Simulation summary

formula & case & method & remark & result \\
\hline
trigonally bonded (sp²) a-BN & one NH3 molecule, at one cell's bottleneck, in a ring of 7 B and 7 N atoms, centred 1.29 Å from the nearest atom of the undisturbed glass, closest contact N to B 1.45 Å & r²SCAN on r²SCAN+rVV10 geometries & not checked against measurements; the glass is a bond-switching model; bonds of the glass change; for the intact gas, which may also react with the glass; a lower path may be missing & activation energy of permeability (peak of the lowest-barrier path across the glass, gas-phase reference) 3.29 eV; migration barrier from the lowest-energy site to the highest saddle point on the most favorable path through the glass 4.44 eV \\
the reactant complex of the gas-phase protolysis AlF3 + (CH3)2NNH2 → Al(CH3N(CH3)NH)F2 + HF & singlet & ωB97M-V//ωB97X-D3(BJ) & not checked against measurements & H_rel (298 K, separated reactants as zero) -185.7 kJ mol⁻¹ \\
an O vacancy near the interface of monoclinic HfO2(001) on amorphous SiO2 & 2.2 Å into the amorphous SiO2 from interface 1, total charge 0, reaction: among the atoms of Si-Si + HF, a step that breaks Hf-F, O-Si, Si-F, Si-O and Si-H and forms Si-H and Si-F & RPBE + transition-state theory with a kT/h prefactor & one path at one site in one model; a more direct path may be much lower; not checked against measurements & decadic logarithm of the forward rate constant in 1/s, corrected for zero-point energy, at 125 °C -7.8; decadic logarithm of the forward rate constant in 1/s, corrected for zero-point energy, at 400 °C 0.9; log10 of the backward rate constant in s⁻¹, including ZPE correction, at 125 °C 8.4; log10 of the backward rate constant in s⁻¹, including ZPE correction, at 400 °C 10.5 \\
W/o-Hf0.5Zr0.5O2/W stack in short circuit ((001)-oriented Pca2_1 film, (110)-oriented metal) & down-polarized monodomain film of 8 cation planes, chemically ordered, abrupt contacts, mismatch taken up by straining the bcc W, cubic fluorite as the zero of P, top contact with a complete Al layer replacing the outermost cations and 1/2 O missing per cation replaced & LDA on r²SCAN+rVV10 geometries & not checked against measurements & top-interface CBO shift from the stoichiometric-interface value 0.70 eV \\
α-quartz SiO2 & H interstitial defect (H_{i}), total spin moment of 1 μB in the 0 charge state and 0 μB in the -1 charge state & DFT-HSE06 & one charge is never the lowest (negative U) & trap level E_t − E_v (0/1-) 4.68 eV; trap depth E_c − E_t (0/1-) 3.14 eV \\
amorphous In-Ga-Zn-O (In:Ga:Zn = 5:1:6) & Zn atom (bonded to 4 O; 3.39 Å from the defect) at interstitial H (charge -1; as H on metal; nearest metals Zn at 1.9 Å, In at 2.0 Å, In at 2.2 Å, Zn at 3.2 Å and Ga at 3.3 Å) & HSE06 on r²SCAN geometries & such values missed their lab check; a learned potential made the glass; usually not the lowest form at this charge & ⁶⁷Zn C_Q 17.6 MHz \\
wurtzite Al0.67Sc0.33N with Y on 8.33% of the cation sites & (0001) film at -1% biaxial strain, one quasi-random Al28Sc16Y4N48 cell & r²SCAN+rVV10 & - & effective coordination number (ECN) of N 3.7; mean bond length around N 1.963 angstrom \\
*SiHF2 → *SiHF + *F on t-MoSi2(112) (tetragonal phase, Si-terminated) & - & optB88-vdW//rev-vdW-DF2 & not checked against measurements & reaction energy with each species adsorbed separately -0.12 eV \\